{"formula": "tetragonal CdTl2SiSe4", "sg": "No. 121", "xc": "r²SCAN+rVV10", "ΔE(VB1–VB2) [eV]": 0.58}
{"formula": "orthorhombic PdNiHf", "sg": "No. 38", "xc": "r2SCAN", "reflectivity for light of wavelength 450 nm [%]": 47, "reflectivity for light of wavelength 550 nm [%]": 49, "reflectivity for light of wavelength 633 nm [%]": 49, "reflectivity for light of wavelength 650 nm [%]": 49}
{"formula": "rhombohedral Ce3Na5O8", "sg": "No. 166", "xc": "HSE06", "calculated direct band gap [eV]": 0.33}
{"formula": "tetragonal Sn2PtRhBa", "sg": "No. 129", "xc": "r2SCAN", "5p-projected electron count per Ba site in the occupied bands": 6.0, "mean energy of the filled barium 5p states measured from the Fermi level [eV]": -13.38, "4d-projected electron count per Rh site in the occupied bands": 8.6, "mean energy of the filled rhodium 4d states measured from the Fermi level [eV]": -2.33, "5d-projected electron count per Pt site in the occupied bands": 9.1, "mean energy of the filled platinum 5d states measured from the Fermi level [eV]": -3.32}
{"formula": "Nb4V2Ge3C3", "sg": "C2/c", "xc": "r2SCAN", "D(EF) [per eV per atom]": 0.44}
{"formula": "MgVRhIr", "sg": "P4mm", "xc": "r2SCAN", "worst-axis resistivity scaling figure of merit ρ0 × λ [×10⁻¹⁶ Ω m²]": 12.6, "spin polarisation of the current [%]": -4}
{"formula": "tetragonal Au2Cu5Ge", "sg": "No. 139", "xc": "r2SCAN", "worst-axis resistivity scaling figure of merit ρ0 × λ [×10⁻¹⁶ Ω m²]": 10.6}
{"formula": "NiSnSb", "sg": "Pmn21", "xc": "r2SCAN", "CIE L*": 83, "CIELAB a* (+ red, − green)": 1, "CIELAB b*": -1, "chroma C*": 2}
{"formula": "tetragonal Tl2GeIBrCl2", "sg": "No. 107", "xc": "r²SCAN+rVV10", "ΔE(VB1–VB2) [eV]": 2.09}
{"formula": "monoclinic H2ICl2", "sg": "No. 15", "xc": "r²SCAN+rVV10", "zz component of the H electric-field-gradient tensor in its principal axis system [×10²¹ V/m²]": 2.20, "EFG asymmetry parameter η at the H site": 0.02, "unsigned quadrupole coupling constant (QCC) of H [MHz]": 0.152, "frequency of the uppermost H NQR line [MHz]": 0.115, "zz component of the I electric-field-gradient tensor in its principal axis system [×10²¹ V/m²]": 114, "EFG asymmetry parameter η at the I site": 0.36}
{"formula": "monoclinic Ti2Zr4C3Sb3", "sg": "No. 15", "xc": "r2SCAN", "4d-projected electron count per Zr site in the occupied bands": 3.0, "3d-projected electron count per Ti site in the occupied bands": 2.8, "mean energy of the filled titanium 3d states measured from the Fermi level [eV]": -2.40, "2p-projected electron count per C site in the occupied bands": 3.3, "mean energy of the filled carbon 2p states measured from the Fermi level [eV]": -3.41, "5s-projected electron count per Sb site in the occupied bands": 1.6}
{"formula": "ScZr2ZnO", "sg": "P4/mmm", "xc": "r2SCAN", "CIE L*": 77, "CIELAB a* (+ red, − green)": -2, "CIELAB b*": -2, "chroma C*": 2}